Computed values

clean hexagonal La2O3(0001), ordered monolayer of the sulfonic acid C4H10O3S (R-SO3H → RSO3* + H*, R = butyl, H* on a surface anion), 3.74 molecules per square nanometre, with 2 in the computational cell
functional: rev-vdW-DF2
remark: this kind of calculation missed its lab check; includes a rearrangement of the surface
adlayer thickness from the outermost atom of the uncoated surface to that of the adsorbates, disregarding hydrogen: 7.0 angstrom

clean RuAl(110) surface, ordered monolayer of the thiol C11H25NS (R-SH → RS* + ½ H2, R = 11-aminoundecyl), 5.32 molecules per square nanometre, with 2 in the computational cell
functional: rev-vdW-DF2
remark: this kind of calculation missed its lab check; r2SCAN+rVV10's magnetism here may be an artefact
adlayer thickness from the outermost atom of the uncoated surface to that of the adsorbates, disregarding hydrogen: 15.5 angstrom

clean wurtzite ZnO(10-10), ordered monolayer of the carboxylic acid C12H22O2 (R-COOH → RCOO* + H*, R = undec-10-enyl, H* on a surface anion), 4.47 molecules per square nanometre, with 3 in the computational cell
functional: rev-vdW-DF2
remark: this kind of calculation missed its lab check
adlayer thickness from the outermost atom of the uncoated surface to that of the adsorbates, disregarding hydrogen: 14.0 angstrom

bare Rh(111), ordered monolayer of the alkyne C14H26 (R-C≡CH → RCC* + ½ H2, R = dodecyl), 4.6 molecules per nm², 2 per cell
functional: rev-vdW-DF2
remark: this kind of calculation missed its lab check
adlayer thickness from the outermost atom of the uncoated surface to that of the adsorbates, disregarding hydrogen: 14.3 angstrom